crystal; space group; case; theory; remark; result
zircon-type hafnium silicate; -; zinc on the hafnium site, in its lowest form at each charge; HSE06; not checked against measurements; "Ω_rel at q = 0 3.1 Å3; dE_f/dε for biaxial strain in the (001) plane, tension positive, q = 0 20 meV/%; strain derivative of the defect formation energy for uniaxial stress along [100] (tensile strain positive), charge state 0, minimum over defect orientations -26 meV/%; strain derivative of the defect formation energy for uniaxial stress along [100] (tensile strain positive), charge state 0, maximum over defect orientations 45 meV/%"
tetragonal AlN2Ti; I41/amd; hydrogen trapped by the nitrogen vacancy, H next to 3 Ti and 3 Al; r²SCAN; rough, from a coarse k-mesh; Ω_rel 0.8 Å3
B2 NiAl; Pm-3m; Pt on Al's site; PBEsol; not checked against measurements; "Ω_rel 2.5 Å3; slope of the defect formation energy versus biaxial strain in the (001) plane (tensile positive) -19 meV/%; strain derivative of the defect formation energy under uniaxial tension along [100] -6 meV/%"
sapphire (alumina); -; complex formed by an interstitial hydrogen atom and germanium on the aluminum site, in its lowest form at each charge; r²SCAN; not checked against measurements; "Ω_rel at q = 0 6.4 Å3; dE_f/dε for biaxial strain in the (001) plane, tension positive, q = 0 -307 meV/%; slope of defect formation energy vs. axial tensile strain, uniaxial stress in the [100] direction, q = 0 -108 meV/%"
cubic tungsten (W); Im-3m; interstitial oxygen atom; r²SCAN; -; "defect relaxation volume (216-site supercell) 9.8 Å3; d_min(defect–W) 1.96 Å; Bader charge of the O defect atom -1.30 e"
cubic platinum dialuminide (PtAl2); Fm-3m; interstitial platinum, in an open site, not as a dumbbell, lowest such form found; r²SCAN; -; "defect relaxation volume (96-site supercell) 5.2 Å3; Bader charge of the Pt interstitial -1.74 e"
titanium nitride (TiN); -; chlorine on the nitrogen site; r²SCAN; not checked against measurements; "Ω_rel 11.9 Å3; slope of the defect formation energy versus biaxial strain in the (001) plane (tensile positive) -345 meV/%; strain derivative of the defect formation energy under uniaxial tension along [100] -142 meV/%"
beta-Si3N4; P63/m; O on N's site next to interstitial O, in its lowest form at each charge; r²SCAN; not checked against measurements; Ω_rel at q = 0 3.0 Å3
orthorhombic palladium monosilicide (PdSi); Pnma; N substituting for Pd in an off-center position; r²SCAN; -; "defect relaxation volume (192-site supercell) -1.1 Å3; d_min(defect–Si) 1.73 Å; displacement of the N defect atom from its site center 1.33 Å; Bader charge of the N defect atom -2.36 e"
monoclinic ZrO2; P21/c; Rh on Zr's site, in its lowest form at each charge; r²SCAN; not checked against measurements; Ω_rel at q = 0 -1.0 Å3
tetragonal titanium trialuminide (TiAl3); I4/mmm; interstitial hydrogen atom, another low site, H next to 3 Al and 2 Ti, 1.72 Å from the nearest ideal Al site; r²SCAN; rough, from a coarse k-mesh; Ω_rel 0.9 Å3
gallium nitride (GaN); -; complex formed by a gallium vacancy defect and germanium on the gallium site, in its lowest form at each charge; HSE06; not checked against measurements; "Ω_rel at q = 0 1.6 Å3; dE_f/dε for biaxial strain in the (001) plane, tension positive, q = 0 -57 meV/%; strain derivative of the defect formation energy for uniaxial stress along [100] (tensile strain positive), charge state 0, minimum over defect orientations -34 meV/%; strain derivative of the defect formation energy for uniaxial stress along [100] (tensile strain positive), charge state 0, maximum over defect orientations 3 meV/%"